Simulation summary

gaseous InMe2(NCO)⁺ (doublet, cation of: (isocyanato)dimethylindium) was studied in ωB97X-D3(BJ), where its Hirshfeld atomic charge of In equals 0.91 e, its lowest Hirshfeld charge on a single methyl ligand equals 0.06 e, its q_max (Hirshfeld, single CH3 ligand) equals 0.23 e, its Hirshfeld charge on the isocyanato ligand equals -0.20 e, its Hirshfeld spin population on the In atom equals 0.12 and its minimum Hirshfeld spin population on a single methyl ligand equals 0.08.

gaseous In(OAc)3 (name: tris(acetato)indium) was studied in ωB97X-D3(BJ), where its Hirshfeld atomic charge of In equals 0.75 e and its Hirshfeld charge on each acetato ligand equals -0.25 e.

Within ωB97X-D3(BJ), gaseous InPhCl2⁺ (doublet, cation of: dichloro(phenyl)indium) is found to have a Hirshfeld atomic charge of In of 0.68 e, a Hirshfeld charge on the phenyl ligand of 0.71 e, a Hirshfeld charge per Cl atom of -0.19 e, a Hirshfeld spin population on the In atom of 0.00, a Hirshfeld spin population on the phenyl ligand of 1 and a Hirshfeld atomic spin population of each Cl of 0.00.